Relaxed structures from a DFT study of Ti substituting for Si at the coincidence interface of tetragonal WSi2(110) with Si-terminated 3C-SiC(111)

They can include metastable forms and reference structures, such as a clean host or a free molecule. Learned potentials proposed many of the starting structures, and made any amorphous part.

A periodic cell (C36Si83TiW24), relaxed in r2SCAN with the first 30 atoms held:
144
Lattice="9.0288 0 0 4.4595 7.8506 0 -0.4558 -0.2653 24.1476" pbc="T T T"
Si -0.055 -0.036 20.827
Si 7.448 2.585 20.827
Si 1.467 2.605 20.884
Si 4.468 2.589 20.877
Si 2.936 5.221 20.877
Si 5.922 5.197 20.877
Si 2.953 -0.04 21.004
Si 5.972 -0.029 20.993
Si 8.93 5.203 21.004
C 8.975 1.719 21.373
C 4.418 4.322 21.438
C 2.96 1.753 21.627
C 5.986 1.76 21.574
C 7.391 4.273 21.568
C 10.493 4.323 21.627
C 5.844 6.931 21.568
C 8.92 6.942 21.581
C 11.993 6.951 21.574
Si 8.912 1.683 23.246
Si 4.374 4.296 23.319
Si 4.36 1.635 23.593
W 6.633 2.965 23.634
Si 11.082 5.598 23.593
W 4.332 6.918 23.634
Si 2.108 0.339 23.692
Si 6.671 0.378 23.738
W 2.113 2.98 23.669
Si 8.842 4.28 23.692
Si 6.616 5.601 23.697
W 8.863 6.909 23.809
Si 5.957 2.607 1.725
Si 10.479 2.595 1.69
Si 3.676 3.89 1.69
Si 8.196 3.87 1.747
Si 3.687 6.507 1.725
Si 5.891 7.83 1.747
W 3.708 1.28 1.8
W 8.225 1.283 1.809
W 5.932 5.203 1.778
W 10.451 5.208 1.8
Si 8.183 6.514 1.809
Si 10.441 7.828 1.809
Si 2.589 0.63 4.026
Si 7.114 0.637 4.032
Si 4.828 1.93 4.029
Si 9.341 1.933 4.038
W 2.562 3.242 4.033
W 7.076 3.243 4.038
Si 4.812 4.552 4.005
Si 9.332 4.556 4.027
Si 7.05 5.854 4.014
Si 11.569 5.861 4.029
W 4.791 7.167 4.038
W 9.313 7.172 4.052
W 5.969 5.226 6.232
Si 1.457 -0.016 6.302
Si 5.975 -0.026 6.318
W 3.705 1.276 6.291
W 8.215 1.278 6.29
Si 1.436 2.588 6.323
Si 5.946 2.608 6.327
Si 3.647 3.874 6.254
Si 8.211 3.891 6.302
W 10.445 5.209 6.291
Si 3.682 6.499 6.327
Si 8.198 6.523 6.301
W 7.111 3.223 8.532
Ti 4.761 4.524 8.503
Si 7.06 5.861 8.536
W 4.791 7.209 8.532
Si 2.581 0.626 8.614
Si 7.093 0.625 8.641
Si 4.816 1.887 8.628
Si 9.326 1.925 8.628
W 2.509 3.213 8.606
Si 9.325 4.553 8.614
Si 11.525 5.873 8.628
W 9.308 7.17 8.556
W 5.936 5.207 10.665
Si 1.448 -0.04 10.826
W 8.204 1.273 10.808
Si 5.952 2.641 10.831
Si 8.185 3.897 10.826
Si 3.713 6.489 10.83
Si 8.167 6.506 10.833
W 3.703 1.253 10.852
Si 3.656 3.881 10.871
W 10.423 5.219 10.851
Si 5.973 -0.026 11.036
Si 1.427 2.584 11.094
Si 5.942 5.209 13.185
Si -0.073 0.026 13.268
Si 3.033 0.051 13.292
Si 4.407 2.515 13.275
Si 7.493 2.539 13.268
Si 2.842 5.204 13.275
Si 9.049 5.227 13.292
Si 5.98 -0.024 13.372
Si 1.46 2.6 13.455
C 4.414 4.32 13.845
C 7.482 4.333 13.859
C 5.942 6.98 13.859
C 5.962 1.728 13.957
C 8.979 1.721 14.035
C 11.954 6.946 13.957
C 8.943 6.956 13.994
C 2.95 1.726 14.085
C 10.464 4.327 14.085
Si 5.96 1.722 15.844
Si 4.431 4.329 15.773
Si 7.468 4.338 15.794
Si 11.947 6.947 15.844
Si 5.938 6.966 15.794
Si 2.962 1.72 15.926
Si 8.975 1.719 15.901
Si 10.465 4.341 15.926
Si 8.939 6.953 15.868
C 5.947 3.475 16.433
C 4.437 6.069 16.433
C 1.456 0.835 16.516
C 4.474 0.836 16.531
C 7.46 0.837 16.488
C 2.96 3.473 16.516
C 8.952 3.469 16.516
C 7.434 6.077 16.477
C 10.444 6.092 16.531
Si 5.946 3.467 18.329
Si 4.429 6.073 18.329
Si 1.456 0.839 18.387
Si 4.466 0.828 18.416
Si 7.458 0.836 18.365
Si 2.954 3.47 18.377
Si 8.956 3.467 18.387
Si 7.437 6.079 18.39
Si 10.432 6.089 18.416
C -0.056 -0.041 18.963
C 1.455 2.598 19.005
C 4.455 2.578 19.004
C 7.444 2.586 18.963
C 2.92 5.215 19.004
C 5.932 5.203 18.991
C 2.947 -0.029 19.075
C 5.978 -0.025 19.081
C 8.937 5.192 19.075

A slab (C36Si83TiW24, net moment 8.7 μB), relaxed in r2SCAN with the first 30 atoms held:
144
Lattice="9.0288 0 0 4.4595 7.8506 0 0 0 34.72" pbc="T T F"
Si 7.448 2.585 14.011
Si 13.433 7.814 14.011
Si 4.469 2.589 14.061
Si 10.497 2.604 14.068
Si 5.922 5.197 14.061
Si 11.966 5.221 14.061
Si 8.931 5.202 14.188
Si 7.412 7.81 14.188
Si 10.431 7.822 14.177
C 8.975 1.719 14.557
C 4.418 4.321 14.622
C 2.96 1.752 14.811
C 5.986 1.759 14.758
C 7.391 4.272 14.752
C 10.493 4.323 14.811
C 5.844 6.931 14.752
C 8.92 6.942 14.765
C 11.994 6.95 14.758
Si 8.912 1.682 16.43
Si 4.374 4.296 16.503
Si 4.36 1.635 16.777
W 6.633 2.964 16.818
Si 11.082 5.598 16.777
W 4.332 6.918 16.818
Si 2.108 0.339 16.876
Si 6.671 0.378 16.922
W 2.113 2.98 16.853
Si 8.843 4.28 16.876
Si 6.616 5.601 16.881
W 8.863 6.908 16.993
Si 4.462 2.59 6.5
Si 7.471 2.596 6.519
Si 10.483 2.595 6.518
Si 5.954 5.214 6.507
Si 8.959 5.213 6.513
Si 11.964 5.212 6.5
Si 7.437 7.827 6.513
Si 10.442 7.826 6.509
Si 13.455 7.827 6.519
C 2.963 1.719 7.138
C 5.966 1.718 7.133
C 8.98 1.72 7.139
C 4.446 4.337 7.112
C 7.457 4.34 7.141
C 10.466 4.339 7.138
C 5.936 6.953 7.141
C 8.942 6.954 7.145
C 11.949 6.951 7.133
Si 2.962 1.717 9.036
Si 5.961 1.715 9.031
Si 8.977 1.719 9.037
Si 4.444 4.335 9.01
Si 7.456 4.34 9.04
Si 10.464 4.34 9.036
Si 11.943 6.949 9.031
Si 5.935 6.952 9.04
Si 8.939 6.952 9.043
C 5.945 3.463 9.648
C 4.427 6.072 9.648
C 1.46 0.846 9.667
C 4.464 0.838 9.685
C 7.468 0.841 9.655
C 2.948 3.465 9.654
C 8.965 3.465 9.667
C 7.442 6.081 9.689
C 10.441 6.08 9.685
Si 7.464 0.838 11.543
Si 2.947 3.465 11.542
Si 5.946 3.46 11.534
Si 4.424 6.075 11.534
Si 1.459 0.846 11.559
Si 4.46 0.829 11.589
Si 8.964 3.464 11.559
Si 7.443 6.081 11.593
Si 10.431 6.082 11.589
C 7.451 2.586 12.139
C 13.436 7.815 12.139
C 4.448 2.577 12.179
C 10.485 2.597 12.177
C 5.933 5.202 12.176
C 11.945 5.208 12.179
C 10.437 7.824 12.243
C 8.941 5.187 12.251
C 7.405 7.825 12.251
Si 10.026 2.33 19.028
Si 3.221 3.625 19.024
W 3.253 1.013 19.134
W 7.768 1.017 19.142
Si 5.501 2.342 19.058
Si 7.74 3.605 19.078
W 5.477 4.937 19.117
W 9.995 4.943 19.134
Si 7.725 6.247 19.144
Si 12.261 6.241 19.058
Si 5.434 7.563 19.08
Si 9.983 7.561 19.143
Si 2.129 0.364 21.358
Si 6.658 0.368 21.363
Si 4.367 1.666 21.36
Si 8.888 1.667 21.369
W 2.109 2.977 21.375
W 6.621 2.978 21.376
Si 4.36 4.289 21.359
Si 8.879 4.288 21.359
Si 6.588 5.585 21.361
Si 11.117 5.59 21.364
W 4.338 6.9 21.376
W 8.851 6.902 21.399
W 3.244 1.012 23.633
W 7.77 1.013 23.635
Si 5.501 2.324 23.627
Si 10.014 2.324 23.64
Si 3.228 3.629 23.641
Si 7.746 3.63 23.628
W 5.478 4.941 23.634
W 9.997 4.939 23.632
Si 7.724 6.245 23.647
Si 12.254 6.254 23.647
Si 5.456 7.553 23.651
Si 9.976 7.555 23.651
W 6.623 2.976 25.844
Si 6.644 0.365 25.93
Si 4.368 1.664 25.895
W 2.107 2.982 25.88
Si 4.361 4.284 25.928
Si 8.872 4.286 25.91
Si 11.124 5.596 25.934
W 4.329 6.896 25.901
W 8.857 6.897 25.881
Si 2.135 0.364 25.953
Si 8.896 1.658 25.969
Si 6.597 5.603 25.97
W 9.998 4.94 28.043
W 3.296 1.04 28.073
W 7.724 1.048 28.09
Si 5.543 2.347 28.114
W 5.489 4.885 28.09
Si 3.188 3.644 28.186
Si 7.74 3.627 28.164
Si 9.967 7.51 28.186
Si 10.051 2.361 28.327
Si 7.781 6.261 28.327
Si 12.296 6.278 28.339
Ti 5.486 7.57 28.37

A slab (C36Si83TiW24, net moment 8.7 μB), relaxed in r2SCAN with the first 30 atoms held:
144
Lattice="9.0288 0 0 4.4595 7.8506 0 0 0 34.72" pbc="T T F"
Si 7.448 2.585 14.011
Si 13.433 7.814 14.011
Si 4.469 2.589 14.061
Si 10.497 2.604 14.068
Si 5.922 5.197 14.061
Si 11.966 5.221 14.061
Si 8.931 5.202 14.188
Si 7.412 7.81 14.188
Si 10.431 7.822 14.177
C 8.975 1.719 14.557
C 4.418 4.321 14.622
C 2.96 1.752 14.811
C 5.986 1.759 14.758
C 7.391 4.272 14.752
C 10.493 4.323 14.811
C 5.844 6.931 14.752
C 8.92 6.942 14.765
C 11.994 6.95 14.758
Si 8.912 1.682 16.43
Si 4.374 4.296 16.503
Si 4.36 1.635 16.777
W 6.633 2.964 16.818
Si 11.082 5.598 16.777
W 4.332 6.918 16.818
Si 2.108 0.339 16.876
Si 6.671 0.378 16.922
W 2.113 2.98 16.853
Si 8.843 4.28 16.876
Si 6.616 5.601 16.881
W 8.863 6.908 16.993
Si 4.46 2.591 6.5
Si 7.47 2.596 6.519
Si 10.482 2.596 6.518
Si 5.953 5.215 6.507
Si 8.958 5.214 6.513
Si 11.963 5.213 6.5
Si 7.436 7.828 6.513
Si 10.44 7.826 6.509
Si 13.454 7.827 6.519
C 2.962 1.72 7.138
C 5.965 1.719 7.133
C 8.979 1.72 7.139
C 4.446 4.337 7.113
C 7.456 4.34 7.141
C 10.465 4.34 7.138
C 5.935 6.954 7.141
C 8.941 6.954 7.145
C 11.948 6.952 7.133
Si 2.961 1.717 9.036
Si 5.96 1.715 9.031
Si 8.976 1.719 9.038
Si 4.443 4.336 9.01
Si 7.455 4.34 9.04
Si 10.463 4.34 9.036
Si 11.943 6.949 9.031
Si 5.934 6.952 9.04
Si 8.938 6.952 9.043
C 5.945 3.463 9.648
C 4.426 6.072 9.648
C 1.459 0.846 9.667
C 4.463 0.838 9.685
C 7.467 0.841 9.655
C 2.947 3.465 9.654
C 8.964 3.465 9.667
C 7.441 6.081 9.689
C 10.44 6.08 9.685
Si 7.463 0.839 11.543
Si 2.947 3.465 11.542
Si 5.946 3.46 11.534
Si 4.424 6.075 11.534
Si 1.458 0.846 11.559
Si 4.459 0.829 11.589
Si 8.964 3.464 11.559
Si 7.442 6.081 11.593
Si 10.431 6.082 11.589
C 7.451 2.586 12.139
C 13.436 7.815 12.139
C 4.448 2.577 12.179
C 10.484 2.597 12.178
C 5.933 5.203 12.176
C 11.945 5.209 12.179
C 10.436 7.824 12.243
C 8.94 5.187 12.251
C 7.405 7.825 12.251
Si 10.027 2.331 19.028
Si 3.221 3.625 19.026
W 3.253 1.013 19.133
W 7.77 1.015 19.141
Si 5.502 2.343 19.058
Si 7.741 3.605 19.08
W 5.477 4.94 19.117
W 9.996 4.943 19.135
Si 7.726 6.246 19.144
Si 12.261 6.241 19.058
Si 5.436 7.564 19.08
Si 9.984 7.56 19.143
Si 2.131 0.365 21.361
Si 6.656 0.372 21.357
Si 4.37 1.667 21.36
Si 8.891 1.672 21.369
W 2.11 2.978 21.371
W 6.625 2.98 21.371
Si 4.362 4.285 21.353
Si 8.88 4.288 21.363
Si 6.592 5.585 21.36
Si 11.115 5.59 21.364
W 4.34 6.901 21.383
W 8.853 6.902 21.396
W 3.276 1.03 23.613
W 7.759 1.023 23.628
Si 5.507 2.328 23.634
Si 3.233 3.64 23.629
Si 7.749 3.632 23.63
W 5.481 4.928 23.628
W 9.993 4.937 23.632
Si 12.247 6.249 23.641
Si 5.449 7.549 23.645
Si 9.989 7.554 23.639
Si 10.031 2.307 23.661
Si 7.718 6.268 23.668
Si 6.646 0.373 25.941
Si 4.368 1.664 25.941
Si 8.859 1.673 25.93
W 2.119 3.024 25.885
W 6.62 2.975 25.889
Si 4.369 4.281 25.939
Si 8.872 4.286 25.933
Si 6.591 5.563 25.931
Si 11.108 5.586 25.926
W 4.311 6.886 25.917
W 8.899 6.887 25.885
Ti 2.121 0.356 26.002
W 3.288 1.035 28.144
W 7.761 1.033 28.082
W 5.494 4.925 28.082
W 9.991 4.936 28.069
Si 10.072 2.311 28.197
Si 5.551 2.352 28.239
Si 3.201 3.629 28.223
Si 7.727 3.619 28.247
Si 7.748 6.304 28.198
Si 12.268 6.262 28.232
Si 9.96 7.529 28.223
Si 5.407 7.523 28.326

A slab (C36Si83TiW24, net moment 4.8 μB), relaxed in r2SCAN with the first 30 atoms held:
144
Lattice="9.0288 0 0 4.4595 7.8506 0 0 0 34.72" pbc="T T F"
Si 7.448 2.585 14.011
Si 13.433 7.814 14.011
Si 4.469 2.589 14.061
Si 10.497 2.604 14.068
Si 5.922 5.197 14.061
Si 11.966 5.221 14.061
Si 8.931 5.202 14.188
Si 7.412 7.81 14.188
Si 10.431 7.822 14.177
C 8.975 1.719 14.557
C 4.418 4.321 14.622
C 2.96 1.752 14.811
C 5.986 1.759 14.758
C 7.391 4.272 14.752
C 10.493 4.323 14.811
C 5.844 6.931 14.752
C 8.92 6.942 14.765
C 11.994 6.95 14.758
Si 8.912 1.682 16.43
Si 4.374 4.296 16.503
Si 4.36 1.635 16.777
W 6.633 2.964 16.818
Si 11.082 5.598 16.777
W 4.332 6.918 16.818
Si 2.108 0.339 16.876
Si 6.671 0.378 16.922
W 2.113 2.98 16.853
Si 8.843 4.28 16.876
Si 6.616 5.601 16.881
W 8.863 6.908 16.993
Ti 5.905 6.965 4.722
Si 4.457 2.593 6.515
Si 7.478 2.597 6.544
Si 10.481 2.569 6.516
Si 5.958 5.208 6.477
Si 8.944 5.221 6.519
Si 11.991 5.229 6.496
Si 7.442 7.826 6.484
Si 10.444 7.819 6.533
Si 13.453 7.829 6.482
C 2.966 1.716 7.143
C 5.966 1.718 7.132
C 4.451 4.334 7.122
C 10.473 4.338 7.092
C 11.95 6.957 7.148
C 8.976 1.717 7.154
C 7.458 4.336 7.152
C 5.938 6.951 7.175
C 8.944 6.955 7.153
Si 2.96 1.715 9.037
Si 5.96 1.715 9.038
Si 8.976 1.718 9.043
Si 4.445 4.337 9.012
Si 7.455 4.341 9.044
Si 10.465 4.34 9.021
Si 11.944 6.949 9.037
Si 5.931 6.953 9.029
Si 8.936 6.951 9.046
C 2.946 3.465 9.65
C 1.459 0.845 9.672
C 4.463 0.838 9.688
C 7.467 0.841 9.661
C 5.945 3.463 9.653
C 8.967 3.467 9.665
C 4.426 6.072 9.655
C 7.439 6.082 9.692
C 10.44 6.077 9.682
Si 7.463 0.839 11.546
Si 2.945 3.466 11.54
Si 5.946 3.461 11.536
Si 4.424 6.075 11.534
Si 1.458 0.846 11.559
Si 4.459 0.828 11.59
Si 8.966 3.466 11.558
Si 7.441 6.082 11.592
Si 10.43 6.08 11.587
C 7.452 2.587 12.141
C 13.436 7.815 12.143
C 4.447 2.577 12.179
C 10.485 2.597 12.18
C 5.933 5.203 12.179
C 11.944 5.208 12.181
C 10.436 7.823 12.245
C 8.94 5.188 12.253
C 7.404 7.825 12.255
Si 10.027 2.331 19.027
Si 3.221 3.625 19.025
W 3.254 1.014 19.135
W 7.768 1.017 19.143
Si 5.502 2.343 19.058
Si 7.74 3.605 19.079
W 5.478 4.938 19.118
W 9.995 4.943 19.135
Si 7.726 6.247 19.144
Si 12.262 6.241 19.057
Si 5.436 7.564 19.08
Si 9.984 7.561 19.143
Si 2.133 0.366 21.36
Si 6.659 0.37 21.361
Si 4.369 1.668 21.365
Si 8.89 1.668 21.37
W 2.111 2.977 21.374
W 6.621 2.978 21.379
Si 4.361 4.289 21.357
Si 8.878 4.288 21.358
Si 6.589 5.586 21.362
Si 11.117 5.591 21.361
W 4.339 6.901 21.375
W 8.853 6.905 21.398
W 3.247 1.013 23.643
W 7.765 1.024 23.633
Si 5.502 2.326 23.645
Si 10.015 2.324 23.643
Si 3.232 3.631 23.634
Si 7.743 3.63 23.637
W 5.484 4.934 23.632
W 9.993 4.938 23.622
Si 12.252 6.254 23.648
Si 5.46 7.556 23.634
Si 9.979 7.56 23.644
Si 7.724 6.247 23.65
W 4.315 6.89 25.837
Si 6.653 0.367 25.939
Si 4.36 1.661 25.942
W 2.108 2.985 25.871
W 6.622 2.977 25.885
Si 4.366 4.293 25.937
Si 8.867 4.284 25.906
Si 11.126 5.599 25.906
W 8.858 6.899 25.872
Si 2.114 0.353 25.966
Si 8.906 1.637 25.962
Si 6.583 5.624 25.962
W 10.015 4.952 28.016
W 3.238 1.008 28.078
W 7.775 1.033 28.087
W 5.5 4.94 28.087
Si 5.52 2.337 28.182
Si 10.036 2.392 28.224
Si 3.19 3.641 28.192
Si 7.767 3.644 28.189
Si 7.799 6.235 28.225
Si 12.293 6.278 28.188
Si 9.963 7.515 28.192
